Simulation summary

orthorhombic MnFePt6Ni (Fmm2) by PBEsol+DMFT -> largest lasting moment of a d shell in the paramagnet 3.698 μB, largest instantaneous moment of a d shell 3.846 μB
cubic Co2NiAl (Fm-3m), -1.6% [111] uniaxial strain by PBEsol+DMFT -> largest lasting moment of a d shell in the paramagnet 0.543 μB, largest instantaneous moment of a d shell 1.458 μB, mass enhancement of the quasiparticles 1.961
cubic FeIr2Ga (Fm-3m), at 6 GPa by PBEsol+DMFT -> largest lasting moment of a d shell in the paramagnet 2.872 μB, largest instantaneous moment of a d shell 3.017 μB
tetragonal Ti2Fe (I4/mmm) by PBEsol+DMFT -> largest lasting moment of a d shell in the paramagnet 0.230 μB, largest instantaneous moment of a d shell 1.676 μB, mass enhancement of the quasiparticles 1.256